Simulation summary

compound; space group; system; theory; remark; result; experiment
3C-silicon carbide; -; -; PBE0; -; calculated bandgap energy 3.1 eV; band gap 2.36 eV (3C, approximate)
ordered YTa0.5Nb0.5O4; C2, monoclinic; neutral Nb-on-Y antisite defect (NbY) (site 1 of 2), 24-atom cell; GGA-PBEsol; doubtful: the moment doesn't fit the electron count, so bands are partly filled on this k-mesh; "net magnetic moment of the simulation cell (spin only) 1.663 μ_B; maximum atom-resolved spin moment 0.987 μ_B"; -